Crystal & Symmetry & Theory & Magnetic moment [Bohr magnetons per atom] \\
\hline
Na3ScF6 & P21/c & r²SCAN+rVV10 & 0.00 \\
monoclinic sodium metathioantimonite & - & DFT (r2SCAN) & 0.00 \\
digallium trisulfide & C2, no. 5 & DFT-PBEsol & 0.00 \\
LaBiMgO3(TeO3) & R3 & DFT (r2SCAN) & 0.00 \\